Simulation summary

Within GGA-PBEsol, Cs2PbSnBr4Cl2 [I4/mmm] is found to have a formation enthalpy of -1.43 eV per atom.